Simulation summary

Crystal & Symmetry & Case & Method & Remark & Specific surface energy [J/m^2] \\
\hline
Zr2AgCd & P4mm & (001) surface & DFT-r2SCAN & - & 1.03 \\
Sc2GeN & P63/mmc & (10-10) surface & DFT-PBEsol & - & 1.37 \\
triclinic Bi$_{24}$NbSb$_{7}$S$_{48}$ & P1 & (1$\bar{1}$1) slab & r2SCAN+rVV10 & - & 0.40 \\
orthorhombic Bi$_{16}$Mg$_{7}$ScO$_{48}$ & Fmmm & (100) slab & DFT-r2SCAN & - & 1.06 \\
tetragonal La$_{3}$SnO$_{2}$ & I4/mmm & (105) slab & DFT-r2SCAN & - & 0.84 \\
orthorhombic CuMnVO$_{4}$ & Cmcm & (111) slab & r2SCAN+U+rVV10 & - & 0.94 \\
tetragonal BaPtAuSn$_{2}$ & P4/nmm & (101) slab & DFT-r2SCAN & perhaps lowered by a distortion & 0.79 \\
CuAu-ordered InGaSb$_{2}$ & - & (210) slab & r2SCAN+rVV10 & - & 0.65 \\
tetragonal CdSnSb$_{2}$ & I$\bar{4}$2d & (213) slab & r2SCAN+rVV10 & - & 0.61 \\
tetragonal calcium titanate & - & (310) slab & r2SCAN+rVV10 & - & 1.50 \\
orthorhombic ScCo$_{2}$GeC & Cmcm & (010) slab, spin-restricted & DFT-r2SCAN & - & 2.16 \\
trigonal In$_{2}$HfF$_{6}$ & P$\bar{3}$m1 & (10$\bar{1}$2) slab & DFT-r2SCAN & - & 0.15 \\
tetragonal Nb$_{5}$Si$_{2}$As & I4/mcm & (112) slab & r2SCAN+rVV10 & - & 2.37 \\
KAlO2 & I-42d & (112) surface & r2SCAN+rVV10 & - & 1.55 \\
arsenopyrite-type FeAsSe & - & (010) slab, spin-restricted & DFT-r2SCAN & - & 1.14 \\
fcc Ir & Fm-3m & (331) surface & DFT-r2SCAN & - & 2.99 \\
hR24-WB3 & R-3m & (11-23) surface & DFT-r2SCAN & - & 3.02 \\
K2Pb2Te3 & Pnma & (210) surface & r2SCAN+rVV10 & - & 0.30 \\
monoclinic TeS$_{4}$O$_{14}$ & P2$_{1}$/c & (011) slab & r2SCAN+rVV10 & - & 0.30 \\
tetragonal Sc$_{2}$OsAl & P4/mmm & (103) slab & r2SCAN+rVV10 & - & 2.01 \\
rhombohedral STO & R$\bar{3}$ & (11$\bar{2}$0) slab & DFT-r2SCAN & - & 0.66 \\
hexagonal Zr$_{4}$Al$_{3}$ & P6/mmm & (21$\bar{3}$1) slab & DFT-r2SCAN & - & 1.99 \\
tetragonal Cu$_{2}$AuAsTe$_{4}$ & I$\bar{4}$2m & (001) slab & r2SCAN+rVV10 & - & 0.44 \\
monoclinic Nb$_{3}$Mo$_{7}$ & C2/m & (010) slab & r2SCAN+rVV10 & - & 3.22 \\
trigonal gallium(III) selenide & P$\bar{3}$m1 & (11$\bar{2}$2) slab & r2SCAN+rVV10 & perhaps lowered by a distortion & 0.21 \\
rhombohedral platinum monoboride & R$\bar{3}$m & (0001) slab & DFT-r2SCAN & - & 2.24 \\
rhombohedral Mg$_{2}$BiN & R$\bar{3}$m & (10$\bar{1}$7) slab & DFT-r2SCAN & - & 0.63 \\
triclinic K$_{2}$(NO$_{2}$)(NO$_{3}$) & P1 & (001) slab & DFT-r2SCAN & - & 0.14 \\
sodalite-type tetracalcium trialuminate & - & (321) slab & DFT-r2SCAN & may be polar & 1.51 \\
Ge5TeSe4 & C2/m & (201) surface & r2SCAN+rVV10 & perhaps lowered by a distortion & 0.33 \\
orthorhombic lutetium tritelluride & Cmcm & (010) slab & r2SCAN+rVV10 & - & 0.19 \\
Ni5S8 & F-43m & (311) surface, no spin & DFT-PBEsol & - & 0.60 \\